When thermal ALD of Rh on Rh(111) from RhCp(CO)2, then chd (doses: 10 Pa for 2 s then 100 Pa for 10 s, with 5 s purges, chd: 1,3-cyclohexadiene) is calculated with a mean-field microkinetic model on rev-vdW-DF2 (worse than guessing on published processes) (remark: this model missed its lab check; the model has no sink for the precursor's carbon, so any that stays limits growth; no growth of Rh, with solid C favoured; that may be false, as this functional puts deposition too far uphill; a gap in growth may be false, as a full layer can jam in the model), the net Rh loading per cycle at T = 200 °C is 0.00 atoms/nm², the net Rh loading per cycle at T = 300 °C is 0.00 atoms/nm² and the net Rh loading per cycle at T = 400 °C is 0.00 atoms/nm².
We ran a mean-field microkinetic model on r²SCAN+rVV10//rev-vdW-DF2 (worse than guessing on published processes) on thermal ALD of RhSi on Si-terminated MnP-type RhSi(011) (axes b < a < c) from Rh(Me-amd)(CO)2, then SiCl4, then H2 (doses: 10 Pa for 2 s then 100 Pa for 10 s then 100 Pa for 10 s, with 5 s purges, Me-amd: N,N'-dimethylacetamidinate) (remark: this model missed its lab check; growth from the precursor alone may be false; the precursor already loosens a ligand as it lands; the model has no sink for the precursor's carbon, so any that stays limits growth; unlimited, CVD-like growth from an endless supply of gas, off the film's composition, with solid C favoured) and found that its net Rh loading per cycle at T = 300 °C is 30 atoms/nm², its net Si loading per cycle at T = 300 °C is 0.027 atoms/nm², its net Rh loading per cycle at T = 400 °C is 1600 atoms/nm² and its net Si loading per cycle at T = 400 °C is 0.29 atoms/nm².